Calculated properties

Q: What does r2SCAN+rVV10 give for monoclinic AsMnS4 [C2/m, No. 12] (spins up-up-down)?
A: The maximum local spin moment is 2.813 μB and the energy relative to the ferromagnetically initialized state is 42.70 meV per Mn atom.